Compound, System, Method, Remark, "Intrinsic coercive field from the maximum slope of the switching path, forward [MV/cm]", "Intrinsic coercive field from max. dE/dP along the path, backward switching [MV/cm]"
Be/Ge co-substituted wurtzite AlN with cation-site fractions of 12.5% Be and 12.5% Ge, "stress-free, one quasi-random Al36Be6Ge6N48 cell, uniform polarization reversal through the layered hexagonal structure", r²SCAN+rVV10, this method missed its lab check; real films switch at far lower fields, 32.9, 32.6
"wurtzite ZnO doped with Ge (4.17% of cation sites), charge-compensated by cation vacancies (4.17% of cation sites)", "stress-free, one quasi-random Zn44Ge2O48 cell, uniform polarization reversal through the layered hexagonal structure", r²SCAN, the same calculation in r2SCAN+rVV10 missed its lab check; real films switch at far lower fields, 16.3, 16.3
wurtzite Al0.67Sc0.33N with Mg on 2.08% of the cation sites and Si on 2.08% of the cation sites, "stress-free, one quasi-random Al30Sc16SiMgN48 cell, uniform polarization reversal through the layered hexagonal structure", DFT-LDA, the same calculation in r2SCAN+rVV10 missed its lab check; real films switch at far lower fields, 8.3, 7.8
"wurtzite Zn₀.₆₇Mg₀.₃₃O doped with Ti (4.17% of cation sites), charge-compensated by cation vacancies (4.17% of cation sites)", "stress-free, one quasi-random Zn28Mg16Ti2O48 cell, uniform polarization reversal through the layered hexagonal structure", r²SCAN+rVV10, this method missed its lab check; real films switch at far lower fields, 2.7, 5.4
polar o-HfO₂ with 6.25% of the cations replaced by Mg and 3.12% of the O sites left vacant as compensation, "(111) film at 0% biaxial strain, one quasi-random Hf30Mg2O62 cell, uniform polarization reversal through the tetragonal structure", r²SCAN+rVV10, this method missed its lab check; the tetragonal structure is distorted; real films switch at far lower fields, 14.7, 12.8
polar o-ZrO₂ with 6.25% of the cations replaced by Ho and 1.56% of the O sites left vacant as compensation, "stress-free, one quasi-random Zr30Ho2O63 cell, uniform polarization reversal with oxygen crossing the cation planes, through Pbcm", r²SCAN+rVV10, this method missed its lab check; real films switch at far lower fields, 15.3, 14.0
"polar orthorhombic (Pca21) ZrO2 with Mg on 3.12% of the cation sites, compensating vacancies on 1.56% of the O sites and uncompensated vacancies on 3.12% of the O sites", "stress-free, one quasi-random Zr31MgO61 cell, uniform polarization reversal through the tetragonal structure", GGA-PBEsol, the same calculation in r2SCAN+rVV10 missed its lab check; real films switch at far lower fields, 6.8, 7.4
Be-doped wurtzite ZnO with Be on 25% of cation sites, "(0001) film at +3% biaxial strain, one quasi-random Zn36Be12O48 cell, uniform polarization reversal through the layered hexagonal structure", GGA-PBEsol, the same calculation in r2SCAN+rVV10 missed its lab check; real films switch at far lower fields, 22.2, 23.7